AlTaC₂ (P6₃mc, no. 186) was studied in PET-OMat-S (machine-learned potential), where its formation energy equals -0.03 eV per atom.